Calculated properties

Crystal  Symmetry  Functional  Remark  Mixing energy relative to K2B2ZrO6 and K2Al2ZrO6 in the R-3m structure [meV per atom]
K2AlBZrO6  R3m  MACE-MPA-0 (machine-learned potential)  doubtful: the cell and its end members may not have kept one structure  32.00